Crystal & System & Theory & Remark & Log10 of the net rate per site in s⁻¹, ignoring competing reactions (150 °C) & Log10 of the net rate per site in s⁻¹, ignoring competing reactions (250 °C) & Log10 of the net rate per site in s⁻¹, ignoring competing reactions (350 °C) \\
\hline
hydroxylated monoclinic ZrO2(-111), with 4.5 bridging OH per nm² & reaction [C4H8O]H* + Hf(NMe2)4 → [C4H8O]Hf(NMe2)3* + HNMe2 (Hf(NMe2)4 = tetrakis(dimethylamido)hafnium) at a full inhibitor layer of butanal (bound by butanal + H* → C4H9O*; 3.0 per nm²), 1.33 nm² cell, gas at 10 Pa & transition-state theory on optB88-vdW//r2SCAN+rVV10 & not checked against measurements; from a constrained structure, not a true saddle; the top may be a constrained point on the way into the layer; with estimated vibrations & -5.7 & -6.0 & -6.3 \\